Simulation summary

Crystal  Symmetry  Functional  Product of shear modulus and interatomic spacing divided by the surface energy in the random phase approximation
Hf2In  P63/mmc  derived from r2SCAN, and from the RPA on the lowest face (on RPBE's orbitals, with r2SCAN's relaxation)  10.1
Ni2ZnSi  Fm-3m  derived from r2SCAN, and from the RPA on the lowest face (on RPBE's orbitals, with r2SCAN's relaxation)  8.1
ThZrBi  I4/mmm  derived from r2SCAN+rVV10, and from the RPA on the lowest face (on RPBE's orbitals, with r2SCAN+rVV10's relaxation)  8.9
tetragonal Zr₃Al  No. 139  derived from r2SCAN, and from the RPA on the lowest face (on RPBE's orbitals, with r2SCAN's relaxation)  7.6